First-principles data

DFT-HSE06 predicts that MnNa₂Se₄Sn (I-4) has a largest single-site spin moment (m_max) of 4.412 μB.
r2SCAN+rVV10 gives C₄H₁₆Cl₄FeN₂ (P2₁/c) (at 1.5 GPa) a largest single-site spin moment (m_max) of 3.467 μB.